trigonal GdScCCl₂ [P3m1] | r2SCAN+rVV10 | computed bandgap: 0.85 eV